| Crystal | Symmetry | System | Method | Remark | Result |
|---|---|---|---|---|---|
| In2Te5 | C2/m | 2D form, 2 ML | r2SCAN+D3(BJ)-ATM | - | electron affinity 4.0 eV |
| K2MnI3Cl3 | Fmm2 | - | HSE06 hybrid DFT | - | calculated band gap 0.0 eV |
| Li2AgAsS4 | I-42m | - | MVS | - | hole mass (harmonic mean over directions) 1.427 m_e |
| Ga4SnSb2Se | I-42m | Te-for-Sb substitution, site fraction 1/8 | r2SCAN meta-GGA | - | calculated gap between filled and empty levels 0.000 eV |
| CdZn2O3 | Cc | (010) surface, 10.1 Å film | r2SCAN+D4 | - | ionization energy 5.7 eV |
| In5PAs4 | Imm2 | (100) surface, 8.6 Å film | HSE06 hybrid DFT | - | calculated band gap 1.6 eV |
| (0 1 0) ordered Si0.5Ge0.5 surface | Fmmm | 14.3 Å layer with hydrogen surface passivation | GGA-PBEsol | - | calculated smallest direct gap 0.442 eV |
| KTlTe5 | Cm | Pb-for-Tl substitution, site fraction 1/4 | r2SCAN+rVV10 | - | substitution energy 0.0 eV |
| ZrSc2RhCu2Al3 | Amm2 | - | BLYP | - | density of states within about 0.4 eV of the Fermi level 0.702 states/eV per atom |
| Ba8CuGa2 | C2/m | - | r2SCAN+SOC | - | formation energy -0.1 eV/atom |
| ordered Hf0.5Zr0.5TaSi | - | (100) thin film, ~8 Å thick | GGA-PBEsol | - | calculated band gap 0.0 eV |
| BaPdGa6 | P4/mmm | Li substituting for Pd, 1 in 4 | rev-vdW-DF2 | - | density of states within about 0.4 eV of the Fermi level 0.325 states/eV per atom |
| ordered Ga0.5Al0.5Sb | C222 | neutral Sb-on-Ga antisite (site 1 of 2), calculated in a cell of 24 atoms | r2SCAN meta-GGA | - | calculated gap between filled and empty levels 0.000 eV |
| ZrPtIn | F-43m | Ni-for-Pt substitution, site fraction 1/8 | r2SCAN meta-GGA | doubtful: the average over energy may be far from the value at the Fermi level itself, and can even change the other way | density of states within about 0.4 eV of the Fermi level 1.170 states/eV per atom |
| Ti4Ni3 | R-3 | - | DFT-LDA | - | density of states within about 0.4 eV of the Fermi level 1.313 states/eV per atom |
| (11-20) SrAu2Cu surface | R-3m | 11.1-Å-thick slab | GGA-PBEsol | - | work function 3.8 eV |
| ordered CdS0.2Te0.8 | Cm | neutral interstitial Cu, calculated in a cell of 30 atoms | r2SCAN meta-GGA | doubtful: the moment doesn't fit the electron count, so bands are partly filled on this k-mesh | net spin moment of the cell 0.767 μB; largest spin moment on one atom 0.058 μB |
| (3 1 1) L12 Pt3Sn surface | Pm-3m | 3.6-Å-thick slab | r2SCAN meta-GGA | - | density of states within about 0.2 eV of the Fermi level 0.819 states/eV per atom |
| (1 0 0) GaAl2PSb2 surface | Imm2 | 8.4-Å-thick slab | MS1 | - | ionization energy 5.3 eV |
| Ba3In2Sn3 | Cmcm | - | r2SCAN meta-GGA | - | density of states within about 0.4 eV of the Fermi level 0.343 states/eV per atom |
| (1 0 0) HfSnSe2Te2 surface | C2/m | 6.2-Å-thick slab | GGA-PBEsol | doubtful | work function 5.5 eV |
| Nb2Mo3Se10 | - | 2D form | GGA-PBEsol | - | lattice constant a 3.330 Å; lattice constant b 14.51 Å; height between the outermost atoms 3.393 Å |
| (0 1 0) Rb2AgCl7 surface | C2/m | 13.7-Å-thick slab | GGA-PBEsol | - | surface energy 0.1 J/m2 |
| ε-Mn4N | - | H-for-N substitution, site fraction 1/7 | GGA-PBEsol | doubtful | density of states within about 0.4 eV of the Fermi level 0.902 states/eV per atom; spin polarisation near the Fermi level 41.47 % |
| (0 1 0) Ba2ThAg2Se5 surface | C2/m | 4.3-Å-thick slab | HISS | - | ionization energy 5.7 eV |
| MoIr2 | - | (001) thin film, ~11 Å thick ({0001} of the parent hexagonal lattice), outermost Ir replaced by Co | HSE06 hybrid DFT | - | density of states within about 0.2 eV of the Fermi level 0.510 states/eV per atom; spin polarisation near the Fermi level 16.23 %; largest spin moment on one atom 2.053 μB |
| Y5Se5S2 | C2/m | Te substituting for S, 1 in 6 | mBEEF | doubtful: it includes the strain energy of another functional's geometry | substitution energy 1.7 eV |
| A15 Nb3Au | - | vanadium-for-Nb substitution, 4.17% V doping | PBEsol+DMFT | - | largest lasting moment of a d shell in the paramagnet 1.048 μB; largest instantaneous moment of a d shell 2.130 μB |
| Ca6Mg2N | Fm-3m | - | WC | doubtful: it includes the strain energy of another functional's geometry | formation energy -0.3 eV/atom |
| CaBiO2I | Cmcm | - | SevenNet-l3i5 (machine-learned potential) | - | shear modulus (Hill average) 16.77 GPa; Young's modulus (Hill average) 43.75 GPa; Poisson's ratio (Hill average) 0.305; longitudinal speed of sound in a polycrystal 3.136 km/s; transverse speed of sound in a polycrystal 1.662 km/s; elastic Debye temperature 196.4 K |
| Ti6Bi2As | P31m | - | TPSS | - | density of states within about 0.4 eV of the Fermi level 0.968 states/eV per atom |
| CdZn6O7 | Imm2 | neutral O vacancy defect (site 3 of 4), calculated in a cell of 28 atoms | GGA-PBEsol | - | calculated widest gap near the Fermi level 0.817 eV; calculated gap between filled and empty levels 0.817 eV |